With r²SCAN, we obtain for cubic Pd6InSnB [F-43m] an E_f of -0.47 eV per atom.
With r²SCAN, we obtain for trigonal Ni2Zn2Ge [P-3m1] a shear modulus of 62 GPa and a Young's modulus E of 161 GPa.
Calculations on monoclinic RuIrTe4 [P2_1/c] with r²SCAN+rVV10 yield a shear modulus of 78 GPa and a Young's modulus E of 194 GPa.
With r²SCAN, we obtain for rhombohedral Sc3Ti4WN8 [R-3m] a magnetic moment of 0.00 μB/atom.
Calculations on tetragonal Lu5Ge3 [I4/mcm] with r²SCAN yield a lowest energy change on exchanging the positions of two dissimilar atoms of 3.36 eV.
With r²SCAN, we obtain for a (100) slab of double perovskite Ba2YBiO6 a surface energy of 1.05 J m-2.
With r²SCAN+rVV10, we obtain for cubic GaAl4Se8 [F-43m] a density of 4.78 g/cm^3, an E_compound − E_competing phases of 66 meV atom⁻¹, a cohesive energy E_c of 3.88 eV per atom and a density of states at the Fermi energy of 0.56 per eV per atom.
Calculations on Nb2MoCN2 [Pmm2] with r²SCAN yield a shear modulus of 234 GPa and a Young's modulus E of 571 GPa.
With r²SCAN+rVV10, we obtain for trigonal Gd2YO3ClF2 [P-3m1] a theoretical energy gap of 4.68 eV.
Calculations on monoclinic TiWO5 [C2] with r²SCAN+U yield a magnetic moment of 0.00 μB/atom.
With r²SCAN, we obtain for Ca2MoRe2O12 [C2/c] a mean specific surface energy of the Wulff polyhedron of 0.30 J m-2, an area fraction of the dominant facet family in the Wulff shape of 68 %, a flatness of the equilibrium crystal shape of 1.55, an equilibrium crystal shape (ECS) elongation of 1.23 and an E_f of a 5 nm nanoparticle of -2.306 eV per atom.
Calculations on trigonal RhPdBi2 [P-3m1] with r²SCAN+rVV10 yield a B_0 of 116 GPa.